Q: What does r2SCANh give for Ca3Ag8PdV16O48 (space group P4)?
A: The ρ_calc is 4.14 g/cm3 and the energy above the lowest-energy combination of other phases is 12 meV per atom.

Q: What does r²SCAN give for CsSc2SbTe2(01-11) surface (space group P-3m1) (remark: perhaps lowered by a distortion)?
A: The surface energy σ is 0.42 J/m².

Task: estimate the r²SCAN result for Co2NiPt4Au2 (space group C2/m).
Answer: calculated bandgap 0.00 eV

Q: What does HSE06+D3 give for Mg2Zn2As2Te (space group R-3m)?
A: The heat of formation is -0.60 eV/atom.

Q: What does HSE06 give for Ag5Hg2In5(SO4)12 (space group P2/m)?
A: The calculated band gap with SOC is 3.15 eV, the ρ_calc is 4.34 g/cm3 and the energy above the lowest-energy combination of other phases is 7 meV per atom.

Task: estimate the r²SCAN result for CsBeSiH5 (space group P21/c).
Answer: magnetic moment 0.00 μB/atom

Task: estimate the r2SCAN+rVV10 result for Ru4TeSe7 (space group Pm).
Answer: V/N 18.8 A^3/atom

Q: What does r²SCAN give for H in an interstitial position in NiGaSi (space group F-43m)?
A: The change in total magnetic moment of the cell on adding one H atom is 0.00 μB.

Task: estimate the r2SCAN+rVV10 result for SiS (space group Cmcm).
Answer: V/N 22.2 A^3/atom

Q: What does HSE06 give for Na2BiInTe4 (space group R-3m)?
A: The calculated bandgap is 0.83 eV.

Q: What does optB86b-vdW give for HfTe5 (space group Cmcm)?
A: The magnetic moment is 0.00 μB/atom.

Task: estimate the HSE06 result for Ba2As2O7 (space group P-1).
Answer: magnetic moment 0.00 μB/atom